DFT results

Within LAK, L12 Mn3Ge [Pm-3m] (-2% biaxial strain in the (001) plane) (remark: doubtful) is found to have an energy relative to the unstrained cell of 2.520 meV/atom and a mean in-plane stress, positive in tension of -1.536 GPa.

RbHgScF6 [P312] (+2.4% uniaxial strain along [11-20], other dimensions held) was studied in PET-OMat-S+D3(BJ) (machine-learned potential), where its energy relative to the unstrained cell equals 2.036 meV/atom and its uniaxial stress, positive in tension equals 1.410 GPa.

Sb1 Sc1 Se3 [P2_1/m] (+1% strain applied along the [100] axis) was studied in PET-OMAD-S+D3(BJ) (machine-learned potential), where its energy relative to the unstrained cell equals 0.465 meV/atom and its uniaxial stress, positive in tension equals 0.611 GPa.

Within PET-MAD-S 1.6+D3(BJ) (machine-learned potential), Ba1 Cu2 Ge1 Se4 [I222] ((001) plane strained biaxially by -1.5%) is found to have an energy relative to the unstrained cell of 2.699 meV/atom and a mean in-plane stress, positive in tension of -1.157 GPa.

ZrPtS3Te [P3m1] (-0.5% biaxial strain in the (0001) plane) was studied in r²SCAN+D3(BJ), where its energy relative to the unstrained cell equals 0.588 meV/atom and its mean in-plane stress, positive in tension equals -0.812 GPa.

ilmenite-type NaNbO3 [R-3] (+2% biaxial strain in the (0001) plane) was studied in SevenNet-l3i5 (machine-learned potential), where its energy relative to the unstrained cell equals 8.419 meV/atom and its mean in-plane stress, positive in tension equals 4.925 GPa.

Within MACE-MPA-0 (machine-learned potential), trirutile ZnTa2O6 (-3% strain applied along the [001] axis) is found to have an energy relative to the unstrained cell of 9.967 meV/atom and a uniaxial stress, positive in tension of -9.069 GPa.

Ac1 N4 V1 Zn2 [I-42m] (+2% strain along the [001] axis, no transverse cell relaxation) was studied in r²SCAN, where its energy relative to the unstrained cell equals 2.286 meV/atom and its uniaxial stress, positive in tension equals 2.688 GPa.

I1 K2 O6 Y1 [Fm-3m] ((001) plane strained biaxially by +3%) was studied in r²SCAN, where its energy relative to the unstrained cell equals 21.40 meV/atom and its mean in-plane stress, positive in tension equals 7.556 GPa.

Ag2 S3 Si1 [Cc] (-3% strain applied along the [010] axis) was studied in r²SCAN, where its energy relative to the unstrained cell equals 3.415 meV/atom and its uniaxial stress, positive in tension equals -1.626 GPa.

Within r²SCAN+D3(BJ)-ATM, orthorhombic Bi2S3 ((100) plane strained biaxially by -0.75%) is found to have an energy relative to the unstrained cell of 0.872 meV/atom and a mean in-plane stress, positive in tension of -0.713 GPa.

Within SevenNet-l3i5 (machine-learned potential), cubic ZnO2 ((001) plane strained biaxially by -1.5%) is found to have an energy relative to the unstrained cell of 3.006 meV/atom and a mean in-plane stress, positive in tension of -3.253 GPa.

Au1 Ga1 Te2 [I-42d] (+1.2% strain applied along the [110] axis) was studied in DFT-LDA, where its energy relative to the unstrained cell equals 0.792 meV/atom and its uniaxial stress, positive in tension equals 0.759 GPa.

Ba1 Ni1 O3 [P6_3mc] (+1.5% strain applied along the [11-20] axis) was studied in PET-OMat-S (machine-learned potential), where its energy relative to the unstrained cell equals 1.260 meV/atom and its uniaxial stress, positive in tension equals 1.929 GPa.

Within rigid-ion Morse (force field), Mg2ZnO3 [P4/nmm] (+3% uniaxial strain along [100]) is found to have an energy relative to the unstrained cell of 6.498 meV/atom and a uniaxial stress, positive in tension of 7.239 GPa.

Within r²SCAN, Bi2 Ca1 O6 [P-31m] ((0001) plane strained biaxially by -1%) is found to have an energy relative to the unstrained cell of 2.247 meV/atom and a mean in-plane stress, positive in tension of -2.458 GPa.

Within GGA-PBEsol, Mg3 O5 Zn2 [C2/m] ((010) plane strained biaxially by -1.5%) is found to have an energy relative to the unstrained cell of 4.811 meV/atom and a mean in-plane stress, positive in tension of -5.515 GPa.

MgAgAs-type TiPtGe ((001) plane strained biaxially by -1.6%) was studied in r²SCAN, where its energy relative to the unstrained cell equals 5.803 meV/atom and its mean in-plane stress, positive in tension equals -3.202 GPa.

Within r²SCAN, Ag1 Ga2 Li1 S4 [I-42m] ((001) plane strained biaxially by +1.2%) is found to have an energy relative to the unstrained cell of 1.660 meV/atom and a mean in-plane stress, positive in tension of 1.054 GPa.

Within BEEF-vdW, Hf1 O4 Sn1 [Cmmm] ((100) plane strained biaxially by -1.5%) is found to have an energy relative to the unstrained cell of 9.608 meV/atom and a mean in-plane stress, positive in tension of -7.962 GPa.

Fe1 Ni1 Pt2 [P4/mmm] (-1.5% strain applied along the [001] axis) was studied in MACE-MPA-0 (machine-learned potential), where its energy relative to the unstrained cell equals 1.030 meV/atom and its uniaxial stress, positive in tension equals -1.686 GPa.

Within r²SCAN, scheelite-type BaWO4 [I41/a] (+2.4% shear strain between [110] and [001]) is found to have an energy relative to the unstrained cell of 0.862 meV/atom and a shear stress of 0.683 GPa.

Within MACE-MPA-0 (machine-learned potential), TiNb5W2Al4 [I4mm] (+3.6% shear strain between [110] and [001]) (remark: doubtful: the cells may differ in a second way, such as a distortion that only some of them made, so their differences needn't come from the stated change) is found to have an energy relative to the unstrained cell of -5.817 meV/atom.

Ruddlesden-Popper Ba2ZrO4 [I4/mmm] (+2% uniaxial strain along [100], other dimensions held) was studied in r²SCAN, where its energy relative to the unstrained cell equals 4.159 meV/atom and its uniaxial stress, positive in tension equals 4.151 GPa.

Within r²SCAN, Ba2HfSe4 [I4/mmm] (+1.5% biaxial strain in the (001) plane) is found to have an energy relative to the unstrained cell of 4.760 meV/atom and a mean in-plane stress, positive in tension of 1.569 GPa.

In1 S3 Si1 [P-31m] ((0001) plane strained biaxially by +1%) was studied in vdW-DF3-opt2, where its energy relative to the unstrained cell equals 1.826 meV/atom and its mean in-plane stress, positive in tension equals 1.434 GPa.

BiSbSeTe2 [P2/m] (+1.5% uniaxial strain along [010]) was studied in DFT-LDA, where its energy relative to the unstrained cell equals 1.181 meV/atom and its uniaxial stress, positive in tension equals 0.846 GPa.

AlSiP [R3m] (+2.25% biaxial strain in the (11-20) plane) was studied in r²SCAN, where its energy relative to the unstrained cell equals 12.60 meV/atom and its mean in-plane stress, positive in tension equals 4.293 GPa.

Within r²SCAN, Mg7 Se2 Te5 [R3m] (under +5.4% shear between [11-20] and [0001]) is found to have an energy relative to the unstrained cell of 3.558 meV/atom and a shear stress of 0.670 GPa.

Cd2 Mg2 S1 Te3 [Cm] ((001) plane strained biaxially by -3.6%) was studied in GGA-PBEsol, where its energy relative to the unstrained cell equals 13.13 meV/atom and its mean in-plane stress, positive in tension equals -1.901 GPa.

Within PBEsol+D3(BJ), Al2 As2 Ga1 Sb1 [Imm2] ((010) plane strained biaxially by +3.6%) is found to have an energy relative to the unstrained cell of 26.83 meV/atom and a mean in-plane stress, positive in tension of 4.681 GPa.

Pb3 Se1 Te2 [Immm] ((001) plane strained biaxially by +2%) was studied in GFN1-xTB (tight binding), where its energy relative to the unstrained cell equals 12.16 meV/atom and its mean in-plane stress, positive in tension equals 3.262 GPa.